Formula, Symmetry, Theory, Formation energy [eV/atom]
TiOF, "P21/m, monoclinic", r2SCAN+rVV10, -3.34
Tl5Nb2S4Br9, "Immm, orthorhombic", r2SCAN+rVV10, -0.98